DFT results

- molybdenum (space group Im-3m), exchange of a host Mo atom with a neighboring Mo vacancy, migration path of 2.73 Å, initial-to-final site vector (0.5, 0.5, 0.5) in crystal coordinates: RPBE + a wind-force scattering model (remark: the same calculation in r2SCAN missed its lab check; its sign is often wrong in transition metals) electromigration wind-force coefficient K, Z*_wind × ρ, with j parallel to the jump vector (negative = force in the direction of electron flow) 71 μΩ·cm
- Ta (space group Im-3m), jump of one solute Sn atom into a neighboring Ta vacancy, 2.86 Å jump with fractional vector 0.5, 0.5, 0.5: PBEsol + a wind-force scattering model (remark: the same calculation in r2SCAN missed its lab check; its sign is often wrong in transition metals) electromigration wind-force coefficient K, Z*_wind × ρ, with j parallel to the jump vector (negative = force in the direction of electron flow) 103 μΩ·cm
- osmium monosilicide (space group Pm-3m), exchange of a host Si atom with a neighboring Si vacancy, migration path of 2.94 Å, initial-to-final site vector (1, 0, 0) in crystal coordinates: RPBE + a wind-force scattering model (remark: the same calculation in r2SCAN missed its lab check; the scattering model may not suit this case; the calculated sign isn't robust; its sign is often wrong in transition metals) electromigration wind-force coefficient K, Z*_wind × ρ, with j parallel to the jump vector (negative = force in the direction of electron flow) -11 μΩ·cm
- copper (space group Fm-3m), exchange of a solute Mn atom with a neighboring Cu vacancy, migration path of 2.53 Å, initial-to-final site vector (0, 0.5, 0.5) in crystal coordinates: r²SCAN + a wind-force scattering model (remark: this method missed its lab check; the functionals differ widely) electromigration wind-force coefficient K, Z*_wind × ρ, with j parallel to the jump vector (negative = force in the direction of electron flow) -40 μΩ·cm
- palladium silicide (space group P-62m), exchange of a host Si atom with a neighboring Si vacancy, Si(1b) → Si(1b) jump between equivalent sites, d = 3.5 Å, fractional displacement (0, 0, 1): r²SCAN + a wind-force scattering model (remark: this method missed its lab check; the crystal distorts easily, so it may depend on the cell; may depend on the cell's size; another atom leaves its site on the way; its sign is often wrong in transition metals) electromigration wind-force coefficient K, Z*_wind × ρ, with j parallel to the jump vector (negative = force in the direction of electron flow) 75 μΩ·cm
- niobium metal (space group Im-3m), exchange of a solute Pd atom with a neighboring Nb vacancy, migration path of 2.86 Å, initial-to-final site vector (0.5, 0.5, 0.5) in crystal coordinates: RPBE + a wind-force scattering model (remark: the same calculation in r2SCAN missed its lab check; its sign is often wrong in transition metals) electromigration wind-force coefficient K, Z*_wind × ρ, with j parallel to the jump vector (negative = force in the direction of electron flow) 44 μΩ·cm
- dinickel silicide (space group Pnma), exchange of a host Ni atom with a neighboring Ni vacancy, 2.56 Å hop, Δr = (-0.13, 0, -0.35) in fractional coordinates, Ni 4c site (NN Si, 2.32 Å) → Ni 4c site (NN Si, 2.29 Å): PBEsol + a wind-force scattering model (remark: the same calculation in r2SCAN missed its lab check; its sign is often wrong in transition metals) electromigration wind-force coefficient K, Z*_wind × ρ, with j parallel to the jump vector (negative = force in the direction of electron flow) -230 μΩ·cm
- hafnium disilicide (space group Cmcm), exchange of a host Hf atom with a neighboring Hf vacancy, migration path of 3.66 Å, initial-to-final site vector (-1, 0, 0) in crystal coordinates: LAK + a wind-force scattering model (remark: the same calculation in r2SCAN missed its lab check; another atom leaves its site on the way; its sign is often wrong in transition metals) electromigration wind-force coefficient K, Z*_wind × ρ, with j parallel to the jump vector (negative = force in the direction of electron flow) -167 μΩ·cm